Task: estimate the HISS result for the vacancy–silicon complex (v_N–Si_N) in β-Si3N4 (on the N site with 3 Si neighbours at a mean 1.73 Å and the N site with 3 Si neighbours at a mean 1.74 Å, net spin 0 μB at charge +2 and 1 μB at charge +1, in a metastable form at charge +2) (remark: this method missed its lab check).
Answer: transition level ε(2+/+) measured from the VBM 1.96 eV and transition level ε(2+/+) measured down from the CBM 4.66 eV